{"compound": "ordered MgCl1.5Br0.5", "space_group": "Pmm2", "method": "MGGAC", "remark": "doubtful", "orientationally averaged effective hole mass (harmonic average) [mₑ]": 1.927}
{"compound": "GeGa2O4", "space_group": "Ama2", "method": "r2SCAN meta-GGA", "remark": "doubtful", "orientationally averaged effective hole mass (harmonic average) [mₑ]": 1.962}
{"compound": "Ba2SrSb2", "space_group": "P-3m1", "method": "DFT-LDA", "remark": "doubtful: the gap is so narrow that the bands may be inverted", "orientationally averaged effective hole mass (harmonic average) [mₑ]": 0.225}
{"compound": "Ga4AlP2As3", "space_group": "R3m", "method": "r2SCAN meta-GGA", "orientationally averaged effective hole mass (harmonic average) [mₑ]": 0.186}
{"compound": "Cs6OTe2", "space_group": "Fm-3m", "method": "TASK", "orientationally averaged effective hole mass (harmonic average) [mₑ]": 0.924}
{"compound": "Mg2HgZnSe4", "space_group": "P-4m2", "method": "BEEF-vdW", "orientationally averaged effective hole mass (harmonic average) [mₑ]": 0.326, "Voigt–Reuss–Hill shear modulus [GPa]": 16.30, "Hill-averaged Young's modulus [GPa]": 43.51, "c11 [GPa]": 71.08, "c12 [GPa]": 23.62}
{"compound": "PdPbF6", "space_group": "R-3", "method": "optB88-vdW", "orientationally averaged effective hole mass (harmonic average) [mₑ]": 2.231}
{"compound": "Zr2N2O", "space_group": "I4/mmm", "method": "v2-sregTM", "remark": "doubtful", "orientationally averaged effective hole mass (harmonic average) [mₑ]": 0.761}
{"compound": "Th4N4Cl3F", "space_group": "Cm", "method": "r2SCAN+SOC", "orientationally averaged effective hole mass (harmonic average) [mₑ]": 1.042}
{"compound": "NaRhS2", "space_group": "P-3m1", "method": "DFT (PBEsol)", "orientationally averaged effective hole mass (harmonic average) [mₑ]": 1.287, "Voigt–Reuss–Hill shear modulus [GPa]": 37.22, "Hill-averaged Young's modulus [GPa]": 95.53, "c11 [GPa]": 153.7, "c12 [GPa]": 57.11}
{"compound": "HfSiGe2O8", "space_group": "Pmmm", "method": "vdW-DF3-opt1", "orientationally averaged effective hole mass (harmonic average) [mₑ]": 1.785}
{"compound": "Ca3SbBrCl2", "space_group": "P4/mmm", "method": "WC", "orientationally averaged effective hole mass (harmonic average) [mₑ]": 0.332}
{"compound": "NiTa2O6", "space_group": "C2/m", "method": "vdW-DF", "remark": "doubtful", "orientationally averaged effective hole mass (harmonic average) [mₑ]": 1.669}
{"compound": "Cs2CdCl2Br2", "space_group": "I4/mmm", "method": "DFT (PBEsol)", "remark": "doubtful", "orientationally averaged effective hole mass (harmonic average) [mₑ]": 2.545}
{"compound": "RbNaTl2BrCl3", "space_group": "Pm", "method": "LAK", "remark": "doubtful", "orientationally averaged effective hole mass (harmonic average) [mₑ]": 1.323}
{"compound": "Mg3GeS4", "space_group": "I-42m", "method": "r2SCAN meta-GGA", "orientationally averaged effective hole mass (harmonic average) [mₑ]": 0.904}